DFT results

Formula & Case & Method & Remark & Magnitude of the in-plane cation–anion polar displacement at the film center [angstrom] & Size of the out-of-plane polar shift between the cation and anion sublattices in the middle of the film [angstrom] \\
\hline
free-standing rock-salt (Fm-3m) AlN(100) slab with 8 cation layers & 2×2 surface unit cell, area 32 Å², H$_2$O adsorbed on both sides, 2 on each & r2SCAN+rVV10 & not checked against measurements; it may have no barrier to the lower form; only metastable & 0.040 & 0.000 \\
free-standing β-Ga$_2$O$_3$ (010) slab (C2/m phase) with 7 cation layers & indexed with a = 12.2 Å, b = 3.0 Å, c = 5.8 Å, no adsorbates & r2SCAN+rVV10 & not checked against measurements & 0.056 & 0.000 \\